Computed values

Mo((CH3)3CN)2(N(CH3)2)2(NH2) adsorbed on Mo/N-terminated β-Mo2N(001) was studied in RPBE//rev-vdW-DF2 (remark: the same calculation in rev-vdW-DF2 missed its lab check), where its formation energy taking Mo(s), CH4(g), NH3(g) and H2(g) as the reference states equals 12.66 eV.
Within r2SCAN, Cu migration by the vacancy mechanism in NbN [P-6m2] (on Nb's site, paired with a vacancy of Nb) (remark: not checked against measurements; activation energies built on it missed their lab check) is found to have a migration energy in the (001) plane of 2.24 eV, an upper bound on the 3D migration barrier of 3.74 eV and an energy of the highest solute–vacancy exchange transition state above the lowest-energy solute–vacancy pair of 0.82 eV.
gaseous Nb(NEt2)3⁺ (doublet, rearranged, cation of: tris(diethylamido)niobium) was studied in ωB97X-D3(BJ), where its q_Hirshfeld(Nb) equals 0.74 e and its integrated spin density on the Nb atom (Hirshfeld partitioning) equals 0.87.
Within PBE0-D3(BJ), the gas-phase reaction MoF5(NEtMe) → MoF5 + NEtMe is found to have a Mo-N bond length to the leaving ligand in the reactant of 1.909 Å, a total WMBO to the leaving ligand of 1.14, an inverse compliance constant of the breaking bond of 386 N/m, a q_Bader(LG), reactant (LG = leaving group) of -0.08 e and an electronic dissociation energy to unrelaxed fragments of 311 kJ/mol.